Computed values

Formula	Space group	Case	Method	Remark	Result
YHf₅N₆	C2/m	-	DFT (PBEsol)	-	density of states within about 0.4 eV of the Fermi energy 0.299 states/eV per atom
Sc3RuCoGa4	P3	-	DFT (r2SCAN)	-	density of states within about 0.4 eV of the Fermi energy 0.519 states/eV per atom
WCrMn4	F-43m	neutral Mn-on-W antisite, 24-atom cell	DFT (r2SCAN)	doubtful	density of states within about 0.4 eV of the Fermi energy 1.091 states/eV per atom; electron spin polarization in an energy window around EF 13.11 %; total magnetic moment per cell 2.788 μ_B; largest on-site spin moment 3.533 μ_B
ZrCuGe₂	P4/nmm	-	SG4	-	density of states within about 0.4 eV of the Fermi energy 0.382 states/eV per atom
TiWNiCu	P4mm	Zr_Ti center, 25% Zr substitution	vdW-DF-cx	doubtful: the average over energy may be far from the value at the Fermi level itself, and can even change the other way	density of states within about 0.4 eV of the Fermi energy 0.881 states/eV per atom
Hf2MoZn2	Cmmm	Ti substituting for Mo, 1 in 7	r2SCAN+SOC	-	density of states within about 0.4 eV of the Fermi energy 0.716 states/eV per atom
Sr₂Ir₄ZnSn₃	P4̄m2	-	DFT (PBEsol)	-	density of states within about 0.4 eV of the Fermi energy 0.424 states/eV per atom
NbMoSiGe₃	Amm2	-	revTPSS	-	density of states within about 0.4 eV of the Fermi energy 0.318 states/eV per atom
YAl₆	P4/nbm	Zr_Y center, 1/4 substitution	WC	-	density of states within about 0.4 eV of the Fermi energy 0.331 states/eV per atom
YRu₄Sn₆	I4̄2m	Bi_Sn center (site 1 of 2), 1/18 substitution	HISS	-	density of states within about 0.4 eV of the Fermi energy 0.380 states/eV per atom
La₃Pt₂Zn₄	C2/m	-	vdW-DF3-opt2	-	density of states within about 0.4 eV of the Fermi energy 0.732 states/eV per atom
Rh₃IrGe₄	Pm	neutral V_Ge center (site 3 of 4), simulation box of 32 atoms	hybrid DFT (HSE06)	-	density of states within about 0.4 eV of the Fermi energy 0.370 states/eV per atom
4Ha-tantalum(IV) selenide	-	Br_Se center (site 1 of 4), 1/24 substitution	r2SCAN+D3(BJ)	-	density of states within about 0.4 eV of the Fermi energy 0.612 states/eV per atom
ordered PtS₁.₂₅Te₀.₇₅	Pm	neutral Sᵢ center, simulation box of 24 atoms	hybrid DFT (HSE06)	-	density of states within about 0.4 eV of the Fermi energy 0.104 states/eV per atom
ordered PtS₀.₅Se₀.₇₅Te₀.₇₅	Pm	-	rVV10	-	density of states within about 0.4 eV of the Fermi energy 0.322 states/eV per atom
V₁₁Ru	C2/m	Hf_V center (site 3 of 5), 1/22 substitution	hybrid DFT (HSE06)	-	density of states within about 0.4 eV of the Fermi energy 0.929 states/eV per atom
Mo₅Cr₄	I4/mmm	-	hybrid DFT (HSE06)	-	density of states within about 0.4 eV of the Fermi energy 0.467 states/eV per atom
Rh₄Co	I4/m	neutral V_Co center, simulation box of 30 atoms	hybrid DFT (HSE06)	-	density of states within about 0.4 eV of the Fermi energy 0.710 states/eV per atom; electron spin polarization in an energy window around EF 2.85 %; total magnetic moment per cell 18.81 μ_B; largest on-site spin moment 2.489 μ_B
Au₄GeBi₂	P2₁/m	-	hybrid DFT (HSE06)	-	density of states within about 0.4 eV of the Fermi energy 0.338 states/eV per atom
LaRh2ZnSi	P4/nmm	neutral Si vacancy, 30-atom cell	hybrid DFT (HSE06)	-	density of states within about 0.4 eV of the Fermi energy 0.334 states/eV per atom
TiW₆	R3̄m	-	optPBE-vdW	-	density of states within about 0.4 eV of the Fermi energy 0.471 states/eV per atom
Au₈AgIn₂	Immm	neutral V_Au center (12-fold site), simulation box of 33 atoms	DFT (PBEsol)	-	density of states within about 0.4 eV of the Fermi energy 0.321 states/eV per atom
PtTa₂S₄Se₂	-	Br_Se center in a sheet, 1/10 substitution	GAM	-	density of states within about 0.4 eV of the Fermi energy 0.146 states/eV per atom
Yb₃Cu₄Si₄	C2/m	-	N12	-	density of states within about 0.4 eV of the Fermi energy 0.491 states/eV per atom